CoCuAl(110) surface [I4mm, #107], 6.0 Å thick layer by DFT-PBEsol → average distance from each atom to its closest neighbor 2.406 Å, slab thickness between the outermost nuclei 4.250 Å, minimum interatomic distance 2.335 Å
TiNb3C2N2 [P-6m2] by DFT-PBE → bulk modulus B 290 GPa